crystal  space group  method  remark  result
Y2CS  #160  WC  doubtful: the gap is so narrow that the bands may be inverted  hole eff. mass (directional harmonic avg.) 0.236 m_0
Pb3GeSe4  #123  r2SCAN  -  hole eff. mass (directional harmonic avg.) 0.118 m_0
GeInSbSe  #156  EV93  -  hole eff. mass (directional harmonic avg.) 0.235 m_0
ScInN2  Pmn21  PBEsol  -  hole eff. mass (directional harmonic avg.) 1.095 m_0; shear modulus (VRH average) 45.94 GPa; Young's modulus (Voigt–Reuss–Hill average) 124.4 GPa; ν_H 0.354; v_L (polycrystal) 6.194 km/s
GaSbO4  #12  PBEsol  doubtful  hole eff. mass (directional harmonic avg.) 5.223 m_0
NaBeP  #187  HLE17  -  hole eff. mass (directional harmonic avg.) 0.729 m_0
Sr2WO5  #15  r2SCAN  -  hole eff. mass (directional harmonic avg.) 1.964 m_0
NaAg3TiS4  P-43m  r2SCAN  -  hole eff. mass (directional harmonic avg.) 0.710 m_0